First-principles data

Calculations on orthorhombic lead cadmium selenide Pb<sub>3</sub>CdSe<sub>4</sub> [Cmmm] with HSE06 yield a calculated direct band gap of 0.66 eV. Calculations on tetragonal rubidium lanthanum silver telluride RbLa<sub>2</sub>Ag<sub>3</sub>Te<sub>8</sub> [P4mm] with r²SCAN+rVV10 yield a volume of 30.4 Å3/atom. Calculations on hexagonal gallium zirconium nitride GaZr<sub>3</sub>N<sub>2</sub> [P6<sub>3</sub>/mmc] with PBEsol yield an electrical resistivity due to phonon scattering at 300 K along the least resistive direction of 62.12 uOhm cm, an electrical resistivity anisotropy ratio (max/min) of 1.18, a ρ<sub>ph</sub>(77 K) from Ziman's resistivity formula of 7.26 uOhm cm, a temperature coefficient of resistivity (TCR) due to electron-phonon scattering at 300 K of 0.419 % per K, a Drude scattering time τ at 300 K of 8.2 fs and a plasma frequency (PBEsol) of 2.93 eV. With r2SCAN, we obtain for Ta2Ru [I4/mmm] a maximum magnetic moment on an individual atom of 0.23 μB, a μ<sub>0M</sub> of 0.05 T, an abs(P(E<sub>F</sub>)) of 42 % and an energy gain of the FM state over the most stable alternative spin configuration of 6 meV per magnetic atom.